2H-NbLiS2 (P63/mmc)
functional: r²SCAN shifted to the HSE06 gap
refractive index at 589 nm (across c): 5.08
refractive index at 589 nm (along c): 3.12

AlInTl2Se4 (C2)
functional: r²SCAN+rVV10 shifted to the HSE06 gap
refractive index at 589 nm (along b): 2.75
refractive index at 589 nm (at 9° from a): 3.07
refractive index at 589 nm (nearly perpendicular to the ab plane): 3.24